Task: estimate the r²SCAN result for an O atom (bonded to 3 Ga; 1.56 Å from the defect) at an O vacancy holding two H (charge +2; as one H on metal and a hydroxyl; the missing O was bonded to 3 Ga; nearest metals Ga at 1.8 Å, Ga at 1.8 Å, Ga at 2.5 Å, Ga at 3.3 Å and Ga at 3.4 Å) in non-crystalline Ga-Zn oxide of metal composition Ga:Zn = 5:1 (remark: such values missed their lab check; a learned potential made the glass; the sign means little, as η is near 1).
Answer: ¹⁷O quadrupolar coupling constant C_Q 3.58 MHz and quadrupolar asymmetry parameter ηQ 0.93

Task: estimate the r²SCAN result for an O atom (bonded to 3 In and 1 Zn; 2.70 Å from the defect) at an O vacancy holding two H (charge 0; as two H on metals; the missing O was bonded to 4 In; nearest metals In at 1.7 Å, In at 2.4 Å, In at 2.4 Å, In at 2.8 Å and Zn at 3.7 Å) in non-crystalline In-Zn oxide of metal composition In:Zn = 2:1 (remark: such values missed their lab check; a learned potential made the glass; includes a lasting rearrangement of the glass; the sign means little, as η is near 1).
Answer: ¹⁷O quadrupolar coupling constant C_Q -2.01 MHz and quadrupolar asymmetry parameter ηQ 0.92

Task: estimate the HSE06 on r2SCAN geometries result for an O atom (bonded to 1 In and 3 Zn at 1.90 to 2.06 Å) in In-Ga-Zn oxide (amorphous, 2:1:3 metal atomic ratio) (defect-free, melt-quenched sample 3) (remark: such values missed their lab check; a learned potential made the glass).
Answer: ¹⁷O quadrupolar coupling constant C_Q 1.84 MHz

Q: What does r²SCAN give for an O atom (bonded to 3 In; 3.04 Å from the defect) at an O vacancy with one H 3.1 Å away (charge -1; as H on metal; the missing O was bonded to 4 In; the metals nearest to the vacant site are In at 1.7 Å, In at 1.9 Å, In at 2.2 Å, In at 3.1 Å and In at 3.7 Å) in In-Ga-Zn oxide (amorphous, 10:1:1 metal atomic ratio) (remark: such values missed their lab check; a learned potential made the glass; it may ionize in a larger cell; metals trap two of the electrons, and in HSE06 such forms are almost never as stable as charge +1)?
A: The ¹⁷O quadrupolar coupling constant C_Q is -4.16 MHz and the quadrupolar asymmetry parameter ηQ is 0.86.

Q: What does HSE06 on r2SCAN geometries give for an O atom (bonded to 3 In; 3.05 Å from the defect) at an O vacancy (charge 0; the missing O was bonded to 3 In and 1 Ga; nearest metals Ga at 1.8 Å, In at 2.0 Å, In at 2.0 Å, In at 2.8 Å and In at 3.6 Å) in amorphous In-Ga oxide (In:Ga = 1:2) (remark: such values missed their lab check; a learned potential made the glass)?
A: The ¹⁷O quadrupolar coupling constant C_Q is 5.59 MHz.

Task: estimate the HSE06 on r2SCAN geometries result for an O atom (bonded to 2 In and 1 Zn at 1.91 to 2.19 Å) in In-Ga-Zn oxide (amorphous, 1:4:1 metal atomic ratio) (defect-free, melt-quenched sample 4) (remark: such values missed their lab check; a learned potential made the glass).
Answer: ¹⁷O quadrupolar coupling constant C_Q 5.77 MHz

Task: estimate the HSE06 on r2SCAN geometries result for an O atom (bonded to 2 In and 1 Ga; 2.94 Å from the defect) at an O vacancy holding one H (charge +1; as H on metal; the missing O was bonded to 2 In and 2 Ga; nearest metals Ga at 1.9 Å, Ga at 2.4 Å, In at 2.4 Å, In at 2.8 Å and In at 3.4 Å) in In-Ga-Zn oxide (amorphous, 2:3:1 metal atomic ratio) (remark: such values missed their lab check; a learned potential made the glass).
Answer: ¹⁷O quadrupolar coupling constant C_Q 5.30 MHz

Task: estimate the r²SCAN result for an O atom (bonded to 1 In and 2 Ga at 1.84 to 2.13 Å) in In-Ga-Zn oxide (amorphous, 1:2:1 metal atomic ratio) (defect-free, melt-quenched sample 8) (remark: such values missed their lab check; a learned potential made the glass).
Answer: ¹⁷O quadrupolar coupling constant C_Q 5.63 MHz and quadrupolar asymmetry parameter ηQ 0.76

Task: estimate the HSE06 on r2SCAN geometries result for an O atom (bonded to 1 In, 1 Ga and 1 Zn at 1.84 to 2.13 Å) in In-Ga-Zn oxide (amorphous, 3:2:1 metal atomic ratio) (defect-free, melt-quenched sample 5) (remark: such values missed their lab check; a learned potential made the glass).
Answer: ¹⁷O quadrupolar coupling constant C_Q -4.70 MHz

Q: What does r²SCAN give for an O atom (bonded to 2 In and 1 Ga; 2.94 Å from the defect) at an O vacancy holding one H (charge +1; as H on metal; the missing O was bonded to 4 In; nearest metals In at 2.1 Å, In at 2.1 Å, In at 2.4 Å, In at 2.5 Å and Ga at 3.4 Å) in non-crystalline In-Ga oxide of metal composition In:Ga = 2:1 (remark: such values missed their lab check; a learned potential made the glass)?
A: The ¹⁷O quadrupolar coupling constant C_Q is 4.15 MHz and the quadrupolar asymmetry parameter ηQ is 0.50.

Q: What does HSE06 on r2SCAN geometries give for an O atom (bonded to 4 In; 2.13 Å from the defect) at an O vacancy (charge +2; the missing O was bonded to 4 In; nearest metals In at 2.3 Å, In at 2.7 Å, In at 2.7 Å, In at 2.9 Å and In at 3.5 Å) in non-crystalline In-Zn oxide of metal composition In:Zn = 5:1 (remark: such values missed their lab check; a learned potential made the glass; includes a lasting rearrangement of the glass)?
A: The ¹⁷O quadrupolar coupling constant C_Q is 2.63 MHz.

Task: estimate the HSE06 on r2SCAN geometries result for an O atom (bonded to 1 In and 2 Ga; 3.43 Å from the defect) at an O vacancy with one H 4.3 Å away (charge -1; as H on metal; the missing O was bonded to 1 In and 2 Ga; the metals nearest to the vacant site are Ga at 1.6 Å, Ga at 1.7 Å, In at 1.8 Å, Ga at 2.7 Å and Ga at 4.2 Å) in non-crystalline In-Ga oxide of metal composition In:Ga = 1:1 (remark: such values missed their lab check; a learned potential made the glass; metals trap two of the electrons, and in HSE06 such forms are almost never as stable as charge +1).
Answer: ¹⁷O quadrupolar coupling constant C_Q 4.04 MHz